First-principles data

At the r2SCAN+rVV10 level, the reaction SnCl2(g) → SnCl2* (addition to dangling bonds; the Sn atom bridges the two sites) at the two atoms of one dimer (bare Si and bare Si) on bare Si(001)-2×1 surface (surface cell area 2.36 nm²) (remark: other bonds change too) shows a zero-point correction to the reaction energy (from the separated reactants to the product) of 0.04 eV. According to r2SCAN+rVV10, the reaction SiHCl(g) → SiHCl* (addition to dangling bonds; the Si atom bridges the two sites) at the two atoms of one dimer (bare Ge and bare Ge) on otherwise Cl-covered Si(001)-2×1 (2.36 nm² cell) has a zero-point correction to the reaction energy (from the separated reactants to the product) of 0.11 eV. At the r2SCAN+rVV10 level, the etch step *RuO3 + *F → RuO3F(g) (the Ru is an adatom, and takes F from the terrace) on Ru(0001) with 1.0×10¹⁴ F/cm² on its terrace (surface unit cell of 1.01 nm²) (remark: other bonds change too; the open-shell product is less sure) shows a zero-point correction to the reaction energy (to the separated products) of -0.02 eV. At the r2SCAN+rVV10 level, the reaction O-Hf(NEtMe)3* + O → O-Hf(NEtMe)2(NMeCHMe)* + OH (hydrogen abstraction by a radical; following O-H* + Hf(NEtMe)4 → O-Hf(NEtMe)3* + HNEtMe; the grafted Hf is bonded to two O of the surface) on hydroxylated monoclinic HfO2(-111), with 2.3 terminal OH and 2.3 bridging OH per nm² (1.31 nm² cell) shows a zero-point correction to the reaction energy (from the separated reactants to the separated products) of -0.14 eV. According to r2SCAN+rVV10, the etch step ClF3(g) → ClF2 (on 1 Ge) + F (on 1 Ge) (ClF3 breaking its Cl-F bond) on adsorbate-free Ge(100)-p(2×2) with tilted Ge–Ge dimers (1.28 nm² supercell) has a zero-point correction to the reaction energy (from the separated reactants to the product) of 0.00 eV. At the r2SCAN+rVV10 level, the reaction SiH2Cl* → SiH2* + Cl* (decomposition of an adsorbed fragment; the group's Cl moves to a surface Si atom that is two bonds from its site, and its Si atom bonds to a surface Si atom that is two bonds from its site) at the two atoms of one dimer (Si-SiH2Cl and Si-Cl) on otherwise clean Si(001)-2×1, with one C atom just under the site (2.36 nm² cell) (remark: a state with two lone dangling bonds may have a lower, spin-polarized form; other bonds change too) shows a zero-point correction to the reaction energy of -0.02 eV. According to r2SCAN+rVV10, the reaction Y-O + HF → Y-F + H-O of one molecule with one Y-O bond in non-crystalline Y2O3 (at one representative 2.19 Å Y–O bond, attacked Y coordinated by 6 O, leaving O by 4 Y at 107°, 110° and 133° to that bond) (remark: a learned potential made the glass; other bonds change too; the molecule falls apart with no barrier; the attacked bond doesn't fully break) has a zero-point correction to the reaction energy (from the free gas and the empty glass) of 0.08 eV. At the r2SCAN+rVV10 level, the reaction N-SiH2Cl* + N2H4 → N-SiH2(NHNH2)* + HCl (co-reactant's ligand exchange; following N-H* + SiH2Cl2 → N-SiH2Cl* + HCl; the grafted Si is bonded to one NH of the surface) on NH2/NH-terminated β-Si3N4(0001) (6.0 NH2 nm⁻², 6.0 NH nm⁻²) (surface cell area 1.50 nm²) (remark: other bonds change too) shows a zero-point correction to the reaction energy (from the separated reactants to the separated products) of -0.11 eV. According to r2SCAN+rVV10, the reaction Zn-O + H2O → Zn-OH + H-O of one molecule with one Zn-O bond in non-crystalline Zn2SiO4 (at one 2.09 Å bond picked for a low product, with the attacked Zn bonded to 4 O, and the leaving O to 1 Si and 2 Zn at angles of 97° and 137° to the bond) (remark: a learned potential made the glass; other bonds change too; includes a settling of the glass itself) has a zero-point correction to the reaction energy (from the free gas and the empty glass) of 0.11 eV. According to r2SCAN+rVV10, the etch step *IrBr + *Br → IrBr2(g) (the Ir is an adatom, and takes Br from the terrace) on Ir(111) with 1.0×10¹⁴ Br/cm² on its terrace (surface unit cell of 1.02 nm²) (remark: the open-shell product is less sure) has a zero-point correction to the reaction energy (to the separated products) of -0.02 eV. According to r2SCAN+rVV10, the etch step CCl4(g) → CCl3 (on 2 Ti) + Cl (on 1 Ti), where the CCl3 is held only through its Cl, with no bond from its C to the surface (CCl4 breaking its C-Cl bond) on bare (100) facet of TiN (surface unit cell of 1.16 nm²) (remark: a far lower form of the product probably exists) has a zero-point correction to the reaction energy (from the separated reactants to the product) of -0.04 eV. According to r2SCAN+rVV10, the reaction Si-H + H2 → Si-H + H2 of one molecule with one Si-H bond in a-SiC:H with 42 at.% H (modeled as Si40C44H60) (one bond (1.48 Å) selected as representative, nearest neighbors of the attacked Si: H 1.48 Å, C 1.84 Å, C 1.88 Å, C 1.95 Å, leaving H bonded to 1 Si) (remark: the glass is a bond-switching model; an exchange, so it measures only a rearrangement of the glass) has a zero-point correction to the reaction energy (from the free gas and the empty glass, with the by-product removed to the gas) of 0.00 eV. At the r2SCAN+rVV10 level, the reaction Al-N + HCl → Al-Cl + H-N of one molecule with one Al-N bond in non-crystalline AlN (at one 1.86 Å bond picked for a low transition state and for a low product, with the attacked Al bonded to 4 N, and the leaving N to 4 Al at angles of 86°, 107° and 162° to the bond) (remark: a learned potential made the glass; other bonds change too; the molecule falls apart with no barrier; the attacked bond doesn't fully break) shows a zero-point correction to the reaction energy (from the free gas and the empty glass) of 0.15 eV.